DFT results

With HSE06, we obtain for MgCd7Te8 (space group Fmm2) a calculated widest gap near the Fermi level of 1.744 eV and a calculated gap between filled and empty levels of 1.744 eV. Calculations on tellurium at the hafnium position in cotunnite hafnium oxide (1 out of 8) with LDA yield a calculated widest gap near the Fermi level of 2.883 eV and a calculated gap between filled and empty levels of 2.883 eV. In experiments on undoped HfO2 (amorphous), the band gap is 5.7 eV (electron energy loss spectroscopy). With r²SCAN, we obtain for Zn substituting for Ga (site 4 of 5) in InGa5PAs5 (space group Pm) (1 in 10) a calculated widest gap near the Fermi level of 0.858 eV and a calculated gap between filled and empty levels of 0.000 eV. With HSE06, we obtain for a neutral vacancy on the sulfur sublattice (site 4 of 7) in Mg2Zn6S7Se (space group Cm) (32 atoms/cell) a calculated widest gap near the Fermi level of 2.611 eV and a calculated gap between filled and empty levels of 2.611 eV.